First-principles data

rhombohedral PtV₄ (R-3m, No. 166) was studied in DFT (PBEsol) (remark: without LO-TO splitting), where its highest zone-center phonon equals 313 cm-1.
trigonal Ga₂Pt₂Rh (P-3m1, No. 164) was studied in hybrid DFT (HSE06), where its bulk modulus equals 186 GPa.